Computed values

Crystal, Space group, System, Theory, Remark, Result
a-SiO2 on a-InGaZnO4, -, Ga atom (bonded to 4 O at 1.80 to 1.88 Å; bonded to the added O; 2.9 Å into the amorphous InGaZnO4 from the interface) at interstitial O (charge 0; 1.7 Å into the amorphous InGaZnO4 from the interface) in a stack, r²SCAN ΔSCF on HSE06 geometries, atoms' shifts narrowly missed their lab check; one small model of the interface, core-level Ga 2p binding-energy shift (relative to the same atom without the defect) -0.04 eV
a-InGaO (In:Ga = 1:5), -, "random atom, defect-free", HSE06 ΔSCF on r²SCAN geometries, not checked against measurements; a learned potential made the glass, "core-level Ga 2p binding-energy shift (relative to its element's mean in the defect-free film, mean over 16 sites) -0.02 eV; core-level Ga 2p binding-energy shift (relative to its element's mean in the defect-free film, lowest of 16 sites) -0.53 eV; core-level Ga 2p binding-energy shift (relative to its element's mean in the defect-free film, highest of 16 sites) 0.30 eV; scatter (1σ) of the core-level Ga 2p binding-energy shift (over 16 sites) 0.22 eV; core-level Ga 2p binding-energy shift (relative to its element's mean in the defect-free film, mean over the 7 sites where it's bonded to 4 O) 0.05 eV; core-level Ga 2p binding-energy shift (relative to its element's mean in the defect-free film, mean over the 8 sites where it's bonded to 5 O) -0.13 eV"
a-InGaO (In:Ga = 2:1), -, "Ga atom (neighbours O at 1.81, 1.84 and 1.90 Å; H at 1.66 Å; nearest metal In at 3.06 Å; 1.66 Å from the defect) at an O vacancy holding two H (charge +2; as one H on metal and a hydroxyl; the missing O was bonded to 2 In and 2 Ga; nearest metals Ga at 1.9 Å, In at 2.2 Å, In at 2.3 Å, Ga at 3.3 Å and Ga at 3.5 Å)", LAK ΔSCF on r²SCAN geometries, "not checked against measurements; a learned potential made the glass; without the cell's charged background, about 0.2 eV higher per unit of positive charge", core-level Ga 2p binding-energy shift (relative to its element's mean in the defect-free film) 0.23 eV
amorphous indium gallium zinc oxide with an atomic ratio of In:Ga:Zn = 4:1:1, -, "Ga atom (with a share of the trapped electrons; neighbours O at 1.82, 1.84 and 1.95 Å; nearest metal In at 2.60 Å; 1.47 Å from the defect) at an O vacancy with one H 3.2 Å away (charge -1; as H on metal; the missing O was bonded to 2 In, 1 Ga and 1 Zn; the metals nearest to the vacant site are Ga at 1.5 Å, In at 1.9 Å, In at 2.1 Å, Ga at 3.7 Å and In at 3.8 Å)", HSE06 ΔSCF on r²SCAN geometries, "not checked against measurements; a learned potential made the glass; it may ionize in a larger cell; metals trap two of the electrons, and in HSE06 such forms are almost never as stable as charge +1; includes a lasting rearrangement of the glass; without the cell's charged background, about 0.2 eV higher per unit of positive charge", core-level Ga 2p binding-energy shift (relative to its element's mean in the defect-free film) -0.48 eV
HfZrO4, "Pc, monoclinic", "Ga–Ti defect pair (Ga_Hf–Ti_Hf), polar orthorhombic phase, Hf and Zr in alternate (001) planes, charge -1, atom: Ga with 6 O at 1.91 to 2.35 Å, part of the defect", HSE06 ΔSCF on r²SCAN geometries, "such values missed their lab check, which had only other elements", core-level Ga 2p binding-energy shift (relative to Ga on Hf's site at charge -1) 0.10 eV
amorphous indium gallium zinc oxide with an atomic ratio of In:Ga:Zn = 1:1:2, -, "Ga atom (with a share of the trapped electrons; neighbours O at 1.86, 1.94 and 2.00 Å; nearest metal Zn at 2.47 Å; 1.85 Å from the defect) at an O vacancy (charge 0; the missing O was bonded to 2 Ga and 1 Zn; nearest metals Zn at 1.5 Å, Ga at 1.8 Å, Ga at 2.1 Å, Zn at 3.1 Å and Zn at 3.3 Å)", HSE06 ΔSCF on r²SCAN geometries, not checked against measurements; a learned potential made the glass; includes a lasting rearrangement of the glass, core-level Ga 2p binding-energy shift (relative to its element's mean in the defect-free film) -0.57 eV
a-HfO2 on a-InGa3Zn2O8, -, Ga atom (bonded to 4 O at 1.76 to 1.89 Å; 2.8 Å from the defect's centre; 2.0 Å into the amorphous InGa3Zn2O8 from the interface) at an O vacancy with added F (charge +1; 1.1 Å into the amorphous InGa3Zn2O8 from the interface) in a stack, HSE06 ΔSCF, atoms' shifts narrowly missed their lab check; one small model of the interface; includes a wider rearrangement of the stack, core-level Ga 2p binding-energy shift (relative to the mean line inside the amorphous InGa3Zn2O8 without the defect) -0.25 eV
wurtzite GaN, "P63mc, hexagonal", "In–H defect pair (In_Ga–H_i), charge -1, atom: Ga with 1 H at 1.84 Å and 4 N at 1.95 to 2.01 Å, 1.8 Å from the defect", PBEsol ΔSCF on r²SCAN geometries, "such values missed their lab check, which had only other elements", core-level Ga 2p binding-energy shift (relative to the perfect crystal) -0.73 eV
amorphous Ga2O3, -, "Ga atom (with a share of the trapped electrons; neighbours O at 1.88, 1.90 and 1.94 Å; nearest metal Ga at 2.37 Å; 1.02 Å from the defect) at an O vacancy with one H 3.0 Å away (charge -1; as H on metal; the missing O was bonded to 3 Ga; the metals nearest to the vacant site are Ga at 1.0 Å, Ga at 1.8 Å, Ga at 2.5 Å, Ga at 3.0 Å and Ga at 3.2 Å)", HSE06 ΔSCF on r²SCAN geometries, "not checked against measurements; a learned potential made the glass; metals trap two of the electrons; includes a lasting rearrangement of the glass; without the cell's charged background, about 0.2 eV higher per unit of positive charge", core-level Ga 2p binding-energy shift (relative to its element's mean in the defect-free film) -0.53 eV
amorphous Ga-Zn oxide (Ga:Zn = 1:2), -, nearest metal to an H on metal at an O vacancy holding one H (charge +1), HSE06 ΔSCF on r²SCAN geometries, "not checked against measurements; a learned potential made the glass; without the cell's charged background, about 0.2 eV higher per unit of positive charge; some sites include a lasting rearrangement of the glass", "core-level Ga 2p binding-energy shift (relative to its element's mean in the defect-free film, mean over 16 sites where that is Ga) 0.27 eV; core-level Ga 2p binding-energy shift (relative to its element's mean in the defect-free film, lowest of 16 sites where that is Ga) -0.12 eV; core-level Ga 2p binding-energy shift (relative to its element's mean in the defect-free film, highest of 16 sites where that is Ga) 0.70 eV; core-level Ga 2p binding-energy shift (relative to its element's mean in the defect-free film, mean over the 13 sites where it's bonded to 3 O and 1 H) 0.27 eV; core-level Ga 2p binding-energy shift (relative to its element's mean in the defect-free film, mean over the 3 sites where it's bonded to 4 O and 1 H) 0.25 eV; core-level Zn 2p binding-energy shift (relative to its element's mean in the defect-free film, mean over 5 sites where that is Zn) 0.27 eV"
Al0.25Ga0.75N with SiO2 films on its polar faces, -, Ga atom (bonded to 4 N at 1.95 to 1.97 Å; 3.5 Å from the defect's centre; 3.9 Å into the Al0.25Ga0.75N from the interface at the N face (000-1) of Al0.25Ga0.75N) at interstitial H (charge +1; 5.1 Å into the Al0.25Ga0.75N from the interface at the N face (000-1) of Al0.25Ga0.75N) in a stack, HSE06 ΔSCF, atoms' shifts narrowly missed their lab check; one small model of the interface, core-level Ga 2p binding-energy shift (relative to the same atom without the defect) 0.31 eV
a-Al2O3 on a-In3GaZn2O8, -, Ga atom (bonded to 5 O at 1.85 to 2.14 Å; 3.0 Å from the defect's centre; 6.2 Å into the amorphous In3GaZn2O8 from the interface) at an O vacancy (charge +2; 6.8 Å into the amorphous In3GaZn2O8 from the interface) in a stack, PBEsol ΔSCF on HSE06 geometries, atoms' shifts narrowly missed their lab check; one small model of the interface; includes a wider rearrangement of the stack; an unsure alignment, core-level Ga 2p binding-energy shift (relative to the same atom without the defect) 0.00 eV; initial-state part of the Ga 2p shift (relative to the same atom without the defect) 0.00 eV; final-state (screening) part of the Ga 2p shift (relative to the same atom without the defect) 0.00 eV